1. tetragonal Hf₂Te (P4/nmm, no. 129): r2SCAN mass density 10.56 g/cm^3, energy relative to competing phases 14 meV/atom, cohesive energy Ec 5.57 eV atom⁻¹, N(EF) 0.56 per eV per atom
2. rhombohedral CsGeCl3 (R3m): r2SCAN+rVV10 mass density 3.37 g/cm^3, energy relative to competing phases -16 meV/atom, cohesive energy Ec 3.35 eV atom⁻¹ [measured: CsGeCl3 (hexagonal): density = 3.15 g/cm³ (298 K)]
3. rhombohedral LiCuNb₂S₄ (R3̄m, no. 166): r2SCAN mass density 4.71 g/cm^3, cohesive energy Ec 4.96 eV atom⁻¹
4. orthorhombic CaZn₂ (Imma, no. 74): r2SCAN mass density 4.58 g/cm^3, energy relative to competing phases -36 meV/atom, cohesive energy Ec 2.00 eV atom⁻¹, N(EF) 0.45 per eV per atom
5. rhombohedral LiTl₃Cl₆ (R3̄, no. 148): r2SCAN+rVV10 mass density 5.39 g/cm^3, energy relative to competing phases 9 meV/atom, cohesive energy Ec 2.96 eV atom⁻¹
6. C15 Laves phase CeRh₂: PBE mass density 10.61 g/cm^3, energy relative to competing phases -46 meV/atom, cohesive energy Ec 5.98 eV atom⁻¹, N(EF) 1.71 per eV per atom
7. alpha-NaVO₃ (C2/c, no. 15): r2SCAN mass density 2.93 g/cm^3, energy relative to competing phases -63 meV/atom, cohesive energy Ec 5.36 eV atom⁻¹ [measured: density = 2.91 g/cm³ (α, monoclinic, single crystal, calculated from measured cell, X-ray density)]
8. tetragonal ZrVAs (I4/mmm, no. 139): r2SCAN+rVV10 mass density 7.28 g/cm^3, energy relative to competing phases -69 meV/atom, cohesive energy Ec 5.65 eV atom⁻¹, N(EF) 0.57 per eV per atom